DFT results

With SCAN, we obtain for ordered In$_{0.5}$Al$_{0.5}$P$_{0.5}$As$_{0.5}$ (P3m1, trigonal) a volume of 24.1 Å^3/atom.

With BEEF-vdW, we obtain for IrCo$_{11}$ (P$\bar{6}$2m, hexagonal) a volume of 11.4 Å^3/atom.

With PBEsol, we obtain for antifluorite potassium hexabromoosmate (-2% uniaxial strain parallel to [111]) a density of states N(E) averaged over approximately E$_{F}$ ± 0.2 eV of 0.521 states/eV per atom, a spin polarisation of the electronic states near the Fermi level of -95.11 %, a maximum site-projected spin moment of 1.282 μB, a ΔE vs. the undeformed cell of 1.026 meV/atom and a uniaxial tensile stress (negative in compression) of -0.497 GPa.

With HSE06, we obtain for AlB2-type scandium diboride (P6/mmm, hexagonal) a calculated E$_{g}$ of 0.00 eV. Experimentally, it has a band gap of 0 eV (a metal, no gap).